Simulation summary

[r2SCAN+rVV10] DyGdH2I4 in P-6m2: net magnetisation (Dy-4f moments not included) = 0.00 μB per formula unit